formula & space group & system & functional & remark & result \\
\hline
clean Si(111) 2×2 adatom structure & - & reaction Si3H8(g) → Si2H5* + SiH3* (dissociative adsorption; Si2H5 goes to the Si adatom and SiH3 to the Si rest atom) at an adatom and the nearest rest atom (bare Si and bare Si), cell area 1.54 nm² & r2SCAN+rVV10 & - & Δμ$_⊥$ per cell (TS minus unreacted surface, positive toward vacuum) 0.14 e Å; dipole change Δp along the outward normal, adsorbed products vs. surface before the step 0.13 e Å \\
ordered Hf$_{0.5}$Zr$_{0.5}$O$_2$ & Pc, no. 7 & defect pair of a N substitutional on O and a N substitutional on O (N$_{O}$–N$_{O}$), polar orthorhombic phase, Hf and Zr in alternate (001) planes, charge +3, spin 1/2, on the O site with 2 Hf and 1 Zr at a mean 2.11 Å and the O site with 2 Hf and 2 Zr at a mean 2.19 Å, about C1 symmetry, nucleus: Hf with 6 O at 1.96 to 2.35 Å and 2 N at 2.21 to 2.70 Å, 2.7 Å from the atom with the most spin & PBEsol on HSE06 geometries & the isotropic part lacks core polarization & isotropic hyperfine coupling constant of ¹⁷⁷Hf 67.2 MHz; ¹⁷⁷Hf dipolar HFC A$_{dip}$ (A∥ = A$_{iso}$ + 2A_dip) 6.85 MHz \\
bare (110)-oriented RuO$_2$ surface & - & ordered monolayer of the alcohol C8H18O (R-OH → RO* + H*, R = octyl, H* on a surface anion), surface density 5.1 molecules per nm², 2 in each cell & rev-vdW-DF2 & this kind of calculation missed its lab check; r2SCAN+rVV10's magnetism here may be an artefact; protons moved, so the layer isn't quite the equation's product; without spin, though the layer may be magnetic & monolayer thickness (top atom of the uncoated surface to top atom of the molecules, excluding H) 10.0 Å \\
monoclinic zirconium(IV) oxide & - & Mg substitutional on Zr (Mg$_{Zr}$), net charge -2 e & PBEsol (partly with r2SCAN force constants) + T-matrix & not checked against measurements; the defect's scattering is probably a little low; a charged defect's resonance can depend on the cell's size; the host's anharmonic force constants fit less well than usual & lowest phonon resonance frequency (sharp or broad resonance) in the scattering phase shifts 5.6 THz \\
Ti2N & P42/mnm & S trapped at a vacancy of Ti & DFT (r2SCAN) & not checked against measurements; the lowest interstitial has a host atom off its site, which may take a high barrier to reach; in the undisturbed crystal it would dissolve less, bind to vacancies more strongly and perhaps move faster & common logarithm of the vacancy content per matrix atom that puts half of the S in S–vacancy complexes at 100 °C -18.8; common logarithm of the vacancy content per matrix atom that puts half of the S in S–vacancy complexes at 400 °C -10.5; common logarithm of the vacancy content per matrix atom that puts half of the S in S–vacancy complexes at 800 °C -6.7 \\
In-Ga-Zn oxide (amorphous, 2:1:1 metal atomic ratio) & - & Ga atom (neighbours O at 1.81, 1.85, 1.87 and 1.91 Å; nearest metal In at 3.02 Å), non-defective cell, melt-quench realization 8 & r2SCAN ΔSCF & not checked against measurements; a learned potential made the glass & Ga 2p XPS binding energy shift vs. the mean over Ga atoms in the defect-free film 0.10 eV \\
reaction Ti(CH2)(CH3)Cp2* → Ti(CH3)Cp2* + CH2* on Si/Ti-terminated C54-TiSi2(131) (axes a < b < c) & - & - & harmonic transition-state theory on RPBE//rev-vdW-DF2 & an adsorbate's ring lies on the surface, and has nearly left its metal; a lower path, on which other bonds change too, may exist & log10 k$_{fwd}$ (s⁻¹) at 200 °C 0.4; log10 k$_{fwd}$ (s⁻¹) at 300 °C 2.5; log10 k$_{fwd}$ (s⁻¹) at 400 °C 3.9; 300 °C reverse rate constant per site at unit coverages, log10(k/s⁻¹) -10.1 \\
gaseous Cu(nacnac)(CNMe) & - & name: (N,N'-dimethyl-2,4-pentanediiminato)(methyl isocyanide)copper & ωB97M-V without VV10//ωB97X-D3(BJ) & - & μ$_{tot}$ 5.42 D \\
Mo & Im-3m & ordered alloy with Fe on 1 of 16 Mo sites, neutral Mo15Fe cell of symmetry Pm-3m, in tension along [100], other stresses relaxed & RPBE & not checked against measurements; earlier instabilities weren't tested & ideal strength in tension (first peak of the true stress vs. strain curve) 24.2 GPa; engineering strain corresponding to the ideal tensile strength 12.5 %; change in ideal tensile strength relative to the pure host -11.7 % \\
N$_2$O on CH$_2$CHCH$_2$/Rh(111) at a precoverage of 3.0 CH$_2$CHCH$_2$/nm² & - & supercell area of 1.01 nm² & rev-vdW-DF2 & - & nearest surface Rh distance from adsorbate N 1.99 Å; nearest surface Rh distance from adsorbate O 2.06 Å; nitrogen–nitrogen bond length in the adsorbate 1.21 Å; d_N–O of the adsorbed species 1.36 Å \\
a-LaAlO$_3$ & - & reaction La-O + HCl → La-Cl + H-O of one molecule with one La-O bond, site picked for a low product: 2.6 Å bond, attacked La coordinated by 7 O, leaving O coordinated by 4 La at 97°, 113°, 126° to the bond & r2SCAN on r2SCAN+rVV10 geometries & the same calculation in r2SCAN+rVV10 missed its lab check on reaction energies; a learned potential made the glass; other bonds change too; the search is unsure in glasses with a metal; the molecule falls apart with no barrier & reaction energy ΔE referenced to the isolated molecule and the bare glass, negative if favorable -1.22 eV \\
interstitial H in amorphous Sn-Zn-O with an Sn/Zn atomic ratio of 1/2 & - & site-averaged & DD-PBE0 + transition-state theory with r2SCAN prefactors & a learned potential made the glass; not checked against measurements; leaves out hops that are too fast for the theory, which lowers the mean & log10 of the proton hop rate (s⁻¹) to another O, lowest-barrier hop, charge state +1, 100 °C 5.4; log10 of the proton hop rate (s⁻¹) to another O, lowest-barrier hop, charge state +1, 250 °C 7.6; log10 of the proton hop rate (s⁻¹) to another O, lowest-barrier hop, charge state +1, 400 °C 8.7 \\